Computed values

F-decorated V_O near the interface between SiO2 and the polar Al0.25Ga0.75N surfaces, 1.0 Å into the amorphous SiO2 from interface 1, the metal face, (0001), of Al0.25Ga0.75N against SiO2 by HSE06 (remark: one site in one model; includes a wider rearrangement of the stack; not checked against measurements) => binding energy (positive if bound) relative to interstitial F 4.1 Å into the amorphous SiO2 (Fermi level at the VBM of Al0.25Ga0.75N) 2.68 eV, binding energy (positive if bound) relative to interstitial F 4.1 Å into the amorphous SiO2 (Fermi level at mid-gap of Al0.25Ga0.75N) 3.58 eV